First-principles data

rhombohedral Ge2BiInTe5 (R3m) by rev-vdW-DF2 -> density of states within about 0.2 eV of the Fermi level 0.255 states/eV per atom